First-principles data

crystal & symmetry & method & result \\
\hline
Ba7Bi3N2 & Cmmm & r2SCAN+rVV10 & nearest-neighbour Ba–N distance 2.58 angstrom; nearest-neighbour Ba–Bi distance 3.58 angstrom \\
NaAgNpBr$_{6}$ & No. 163 & r2SCAN+U & nearest-neighbour Np–Br distance 2.78 angstrom; nearest-neighbour Ag–Br distance 2.89 angstrom; nearest-neighbour Na–Br distance 2.94 angstrom \\
SrGeP$_{2}$ & No. 15 & r²SCAN & nearest-neighbour Ge–P distance 2.31 angstrom; nearest-neighbour Sr–P distance 3.02 angstrom \\
LaMgCu$_{5}$ & No. 62 & r²SCAN & nearest-neighbour spacing d(Cu–Cu) 2.47 angstrom; nearest-neighbour Mg–Cu distance 2.73 angstrom; nearest-neighbour La–Cu distance 2.94 angstrom \\
Sb3Te & Cmcm & r2SCAN+rVV10 & nearest-neighbour spacing d(Sb–Sb) 2.92 angstrom; nearest-neighbour spacing d(Te–Te) 3.07 angstrom \\
C$_{5}$H$_{3}$N$_{3}$ & No. 19 & r2SCAN+rVV10 & nearest-neighbour C–H distance 1.08 angstrom; nearest-neighbour C–N distance 1.15 angstrom \\
Pd$_{4}$Au$_{3}$Zn & No. 139 & r²SCAN & nearest-neighbour Pd–Au distance 2.72 angstrom; nearest-neighbour Pd–Zn distance 2.72 angstrom \\
ZnSeO3 & C2/m & r2SCAN+rVV10 & nearest-neighbour Se–O distance 1.72 angstrom; nearest-neighbour Zn–O distance 2.07 angstrom \\
CaAg$_{2}$AlF$_{8}$ & No. 10 & r²SCAN & nearest-neighbour Al–F distance 1.82 angstrom; nearest-neighbour Ag–F distance 2.21 angstrom; nearest-neighbour Ca–F distance 2.22 angstrom \\
SrPbMn$_{2}$Cl$_{8}$ & No. 119 & r2SCAN+U+rVV10 & nearest-neighbour Mn–Cl distance 2.35 angstrom; nearest-neighbour Pb–Cl distance 2.92 angstrom; nearest-neighbour Sr–Cl distance 2.92 angstrom \\
FeCo$_{4}$Ni$_{8}$ & No. 12 & r²SCAN & nearest-neighbour spacing d(Co–Co) 2.43 angstrom; nearest-neighbour Co–Ni distance 2.45 angstrom; nearest-neighbour spacing d(Ni–Ni) 2.45 angstrom; nearest-neighbour Fe–Co distance 2.47 angstrom \\
K$_{2}$BeH$_{4}$ & No. 62 & r²SCAN & nearest-neighbour Be–H distance 1.45 angstrom; nearest-neighbour K–H distance 2.69 angstrom \\
SrPd$_{5}$P$_{3}$ & No. 63 & r²SCAN & nearest-neighbour Pd–P distance 2.27 angstrom; nearest-neighbour Sr–P distance 3.29 angstrom \\
TiZn$_{3}$ & No. 59 & r²SCAN & nearest-neighbour spacing d(Zn–Zn) 2.54 angstrom; nearest-neighbour Ti–Zn distance 2.70 angstrom \\
C$_{10}$H$_{10}$Br$_{2}$Cu$_{2}$N$_{2}$ & No. 2 & r2SCAN+rVV10 & nearest-neighbour H–C distance 1.08 angstrom; nearest-neighbour N–C distance 1.33 angstrom; nearest-neighbour N–Cu distance 1.93 angstrom; nearest-neighbour Cu–Br distance 2.41 angstrom \\
BaSn6Bi2 & C2/m & r2SCAN+rVV10 & nearest-neighbour spacing d(Sn–Sn) 2.96 angstrom; nearest-neighbour Sn–Bi distance 3.01 angstrom; nearest-neighbour Ba–Sn distance 3.54 angstrom \\
BaY$_{2}$ZnS$_{5}$ & No. 140 & r²SCAN & nearest-neighbour Zn–S distance 2.28 angstrom; nearest-neighbour Y–S distance 2.72 angstrom; nearest-neighbour Ba–S distance 3.35 angstrom \\
Ba$_{2}$ThUS$_{6}$ & No. 14 & r2SCAN+rVV10 & nearest-neighbour U–S distance 2.69 angstrom; nearest-neighbour Th–S distance 2.75 angstrom; nearest-neighbour Ba–S distance 3.14 angstrom \\
Ti$_{2}$Ni$_{2}$IrCuAl$_{2}$ & No. 115 & r²SCAN & nearest-neighbour Cu–Al distance 2.56 angstrom; nearest-neighbour Ni–Al distance 2.56 angstrom; nearest-neighbour Ti–Ni distance 2.57 angstrom; nearest-neighbour Ti–Ir distance 2.59 angstrom \\
CoMn(PO$_{4}$)$_{2}$ & No. 1 & r2SCAN+U & nearest-neighbour P–O distance 1.49 angstrom; nearest-neighbour Mn–O distance 1.83 angstrom; nearest-neighbour Co–O distance 1.87 angstrom \\
Mg$_{2}$CuAl & No. 99 & r²SCAN & nearest-neighbour Cu–Al distance 2.53 angstrom; nearest-neighbour Mg–Cu distance 2.75 angstrom; nearest-neighbour Mg–Al distance 2.99 angstrom \\
TlBrO$_{4}$ & No. 62 & r²SCAN & nearest-neighbour Br–O distance 1.62 angstrom; nearest-neighbour Tl–O distance 2.94 angstrom \\
Rh$_{2}$NbSn & No. 139 & r²SCAN & nearest-neighbour Rh–Nb distance 2.80 angstrom; nearest-neighbour Rh–Sn distance 2.80 angstrom \\
CaNi$_{2}$(VO)$_{2}$(PO$_{4}$)$_{4}$ & No. 26 & r2SCAN+U & nearest-neighbour P–O distance 1.50 angstrom; nearest-neighbour V–O distance 1.66 angstrom; nearest-neighbour Ni–O distance 1.94 angstrom; nearest-neighbour Ca–O distance 2.25 angstrom \\